marcasite-type nickel diantimonide(010) surface, 15.7 Å slab by DFT-PBE (remark: doubtful: it includes the strain energy of another functional's geometry) => γ_surf 0.76 J/m2
C14 Laves phase CaLi2 (P63/mmc), (10-10) surface, 5.3 Å film by vdW-DF-cx (remark: doubtful: it includes the strain energy of another functional's geometry) => γ_surf 0.69 J/m2
disilver selenide (Ag₂Se) (P2₁2₁2₁, #19), (100) facet, 6.7 Å slab by CHGNet 0.3.0+D3(BJ) (machine-learned potential) => γ_surf 0.51 J/m2
palladium diphosphide (PdP₂) (C2/c, #15), (100) facet, 11.8 Å slab by DFT-PBEsol (remark: doubtful: it includes the strain energy of another functional's geometry) => γ_surf 1.06 J/m2